| Crystal | Case | Method | Remark | Result |
|---|---|---|---|---|
| amorphous SiBCN with 8 at.% H (Si₂₈B₂₄N₅₄C₈H₁₀ model) | reaction B-C + HF → B-F + H-C of one molecule with one B-C bond, at one B–C bond (1.55 Å) chosen for its low-lying transition state, where the attacked B has 2 N and 1 C neighbors and the leaving C has 3 B and 1 Si, at 93°, 99° and 105° to the bond | transition-state theory on r²SCAN+rVV10 | not checked against measurements; the glass is a bond-switching model; this glass's gap and easiest reactions may be those of defects; may be several orders of magnitude too high; no tunnelling or back reaction | log10 of the rate constant in s⁻¹ (once the molecule is beside the bond, 25 °C) -17.9; log10 of the rate per bond in s⁻¹ (in equilibrium with the gas at 1 bar, 25 °C) -17.9 |
| hydrogen in-diffusion at Rh(111) | 1.8 × 10¹⁴ H atoms/cm², from the preferred subsurface site in the top 2.15 Å to the preferred site 2.15–4.3 Å deep, tunneling not included | rev-vdW-DF2 + harmonic transition-state theory | - | log10 of the rate constant in s⁻¹ (200 °C) 6.1; log10 of the rate constant in s⁻¹ (300 °C) 7.3; log10 of the rate constant in s⁻¹ (400 °C) 8.2 |
| amorphous HfSiO4 | reaction Hf-O + NH3 → Hf-NH2 + H-O of one molecule with one Hf-O bond, at one 2.16 Å bond picked as typical, with the attacked Hf bonded to 7 O, and the leaving O to 3 Hf at angles of 90° and 147° to the bond | transition-state theory on r²SCAN+rVV10 | not checked against measurements; a learned potential made the glass; other bonds change too; the search is unsure in glasses with a metal; includes the molecule's move from another atom, where it may react more easily; the attacked bond doesn't fully break; no tunnelling or back reaction | log10 of the rate constant in s⁻¹ (once the molecule is beside the bond, 400 °C) -2.3; log10 of the rate constant in s⁻¹ (once the molecule is beside the bond, 900 °C) 4.2 |
| silicon in-diffusion at Ta(110) | 1.6 Si atoms/nm², from its most stable site on the surface to that 2.15 to 4.3 Å deep | RPBE + harmonic transition-state theory on rescaled rev-vdW-DF2 geometries and vibrations | not checked against measurements; the saddle leads to a state with a displaced host atom | log10 of the rate constant in s⁻¹ (200 °C) -31.2; log10 of the rate constant in s⁻¹ (300 °C) -23.6; log10 of the rate constant in s⁻¹ (400 °C) -18.3 |